First-principles data

Compound  Symmetry  Case  Functional  Quadrupole coupling eQVzz/h of ⁶⁹Ga [MHz]  Net spin on the atom (in its Voronoi cell) [electrons]
wurtzite GaN  P6$_3$mc  Sb-on-N substitution, charge +1, spin 1/2, about C1 symmetry, nucleus: Ga with 4 N at 1.92 to 1.95 Å, 4.98 Å from the atom with the most spin  r2SCAN on HSE06 geometries  -8.39  0.006